First-principles data

PBEsol gives ScGa2InN4 (space group Pmm2) a median energy of the optical transitions of 5.689 eV.
PBEsol gives tetragonal Cs$_5$AuO$_2$Te (space group P4/mmm, No. 123) (+0.75% [001] uniaxial strain) a median energy of the optical transitions of 5.429 eV, an energy relative to the unstrained cell of 0.218 meV/atom and a uniaxial stress, positive in tension of 0.274 GPa.
rev-vdW-DF2 gives POCl3 (space group Pmn21) a median energy of the optical transitions of 9.383 eV.
PBEsol predicts that tetragonal KAlSe$_2$ (space group I4/mcm, No. 140) (-1.2% (001) biaxial strain) has a median energy of the optical transitions of 5.804 eV, an energy relative to the unstrained cell of 1.436 meV/atom and a mean in-plane stress, positive in tension of -0.733 GPa.